DFT results

r2SCAN gives CuGaLaMg [F4̄3m] a density of states within about 0.4 eV of the Fermi energy of 0.405 states/eV per atom.